We ran ωB97X-D3(BJ) on gaseous OsCl3 (name: osmium trichloride) and found that its Hirshfeld charge on Os is 0.32 e, its least positive chlorine partial atomic charge (Hirshfeld) is -0.13 e, its maximum Cl partial atomic charge (Hirshfeld) is -0.05 e, its Hirshfeld atomic spin population of osmium is 2.29, its minimum Cl atomic spin population (Hirshfeld) is 0.23 and its maximum Hirshfeld spin population on a single Cl atom is 0.24.
We ran ωB97X-D3(BJ) on gaseous OsOCl (name: chlorooxoosmium) and found that its Hirshfeld charge on Os is 0.31 e, its Hirshfeld charge on O is -0.19 e, its Hirshfeld charge on Cl is -0.12 e, its Hirshfeld atomic spin population of osmium is 0.90, its Hirshfeld atomic spin population of oxygen is 0.08 and its Hirshfeld atomic spin population of chlorine is 0.02.
When gaseous OsOF2 (name: difluorooxoosmium) is calculated with ωB97X-D3(BJ), the Hirshfeld charge on Os is 0.56 e, the Hirshfeld charge on O is -0.17 e and the net charge on each F atom from Hirshfeld population analysis is -0.20 e.
When gaseous OsMe2⁺ (quartet, cation of: dimethylosmium) is calculated with ωB97X-D3(BJ), the Hirshfeld charge on Os is 0.73 e, the Hirshfeld fragment charge per coordinated methyl group is 0.14 e, the Hirshfeld atomic spin population of osmium is 2.81 and the Hirshfeld ρs per Me ligand is 0.09.
We ran ωB97X-D3(BJ) on gaseous OsF⁺ (quintet, cation of: osmium monofluoride) and found that its Hirshfeld charge on Os is 1.07 e, its Hirshfeld charge on F is -0.07 e, its Hirshfeld atomic spin population of osmium is 3.73 and its Hirshfeld atomic spin population of fluorine is 0.27.
We ran ωB97X-D3(BJ) on gaseous OsOCl4⁻ (doublet, anion of: tetrachlorooxoosmium) and found that its Hirshfeld charge on Os is 0.39 e, its Hirshfeld charge on O is -0.24 e, its least positive chlorine partial atomic charge (Hirshfeld) is -0.36 e, its maximum Cl partial atomic charge (Hirshfeld) is -0.21 e, its Hirshfeld atomic spin population of osmium is 0.60 and its Hirshfeld atomic spin population of oxygen is 0.33.
We ran ωB97X-D3(BJ) on gaseous OsS⁺ (sextet, cation of: osmium monosulfide) (remark: a ground state's spin is unsure) and found that its Hirshfeld charge on Os is 0.85 e, its Hirshfeld charge on S is 0.15 e, its Hirshfeld atomic spin population of osmium is 3.85 and its Hirshfeld atomic spin population of sulfur is 1.15.
When gaseous OsO4⁺ (doublet, cation of: osmium tetroxide) is calculated with ωB97X-D3(BJ), the Hirshfeld charge on Os is 1.15 e, the least positive oxygen partial atomic charge (Hirshfeld) is -0.08 e, the maximum O partial atomic charge (Hirshfeld) is 0.03 e, the Hirshfeld atomic spin population of osmium is -0.12, the minimum O atomic spin population (Hirshfeld) is -0.07 and the maximum Hirshfeld spin population on a single O atom is 0.83.
We ran ωB97X-D3(BJ) on gaseous OsO2Cl2⁺ (doublet, cation of: dichlorodioxoosmium) and found that its Hirshfeld charge on Os is 0.88 e, its net charge on each O atom from Hirshfeld population analysis is -0.08 e, its net charge on each Cl atom from Hirshfeld population analysis is 0.14 e, its Hirshfeld atomic spin population of osmium is 0.53, its spin population (Hirshfeld) of each oxygen atom is 0.07 and its spin population (Hirshfeld) of each chlorine atom is 0.16.
We ran ωB97X-D3(BJ) on gaseous OsO3F2 (name: difluorotrioxoosmium) and found that its Hirshfeld charge on Os is 0.98 e, its net charge on each O atom from Hirshfeld population analysis is -0.18 e and its net charge on each F atom from Hirshfeld population analysis is -0.22 e.
When gaseous OsI4 (name: osmium tetraiodide) is calculated with ωB97X-D3(BJ), the Hirshfeld charge on Os is 0.09 e and the net charge on each I atom from Hirshfeld population analysis is -0.02 e.
When gaseous OsO2F2 (name: difluorodioxoosmium) is calculated with ωB97X-D3(BJ), the Hirshfeld charge on Os is 0.82 e, the net charge on each O atom from Hirshfeld population analysis is -0.21 e and the net charge on each F atom from Hirshfeld population analysis is -0.20 e.
When gaseous OsCl4⁻ (quartet, anion of: osmium tetrachloride) is calculated with ωB97X-D3(BJ), the Hirshfeld charge on Os is 0.17 e, the net charge on each Cl atom from Hirshfeld population analysis is -0.29 e, the Hirshfeld atomic spin population of osmium is 2.39 and the spin population (Hirshfeld) of each chlorine atom is 0.15.
We ran ωB97X-D3(BJ) on gaseous OsH2⁺ (quartet, cation of: osmium dihydride) and found that its Hirshfeld charge on Os is 0.82 e, its net charge on each H atom from Hirshfeld population analysis is 0.09 e, its Hirshfeld atomic spin population of osmium is 2.98 and its spin population (Hirshfeld) of each hydrogen atom is 0.01.